DFT results

Q: What does DFT (r2SCAN) give for Cu in an interstitial site at the In core of the perfect 60° dislocation in indium(III) phosphide in F$\bar{4}$3m (Burgers vector 1/2⟨110⟩, line along ⟨110⟩, glide plane (111), core structure: glide set, with a 5/7 ring and a single period, one defect per 16.7 Å of line)?
A: The nearest-neighbour distance of Cu in the bulk, charge state +1 is 2.38 Å and the Löwdin atomic charge on Cu in the bulk (q = +1) is 0.81 e.

Task: estimate the DFT (r2SCAN) result for Cu_Ga at the perfect screw dislocation in gallium(III) arsenide in F$\bar{4}$3m (Burgers vector 1/2⟨110⟩, line along ⟨110⟩, core structure: glide set, reconstructed with a double period, one defect per 16.0 Å of line).
Answer: nearest-neighbor distance of Cu at the dislocation core, charge state 0 2.27 Å, q_Löwdin(Cu) at the dislocation core, defect charge q = 0 0.68 e, distance from the dislocation core center to the most stable site, q = 0 1.5 Å and ΔV/V (Voronoi) of its most favorable site in the clean core (q = 0) 5.3 %

Task: estimate the DFT (r2SCAN) result for Cu_i at the P-terminated core of the 30° Shockley partial in gallium(III) phosphide in F$\bar{4}$3m (Burgers vector 1/6⟨112⟩, line along ⟨110⟩, glide plane (111), core structure: glide set, with its core atoms paired along the line, one defect per 15.4 Å of line).
Answer: nearest-neighbour distance of Cu in the bulk, charge state +1 2.39 Å and Löwdin atomic charge on Cu in the bulk (q = +1) 0.88 e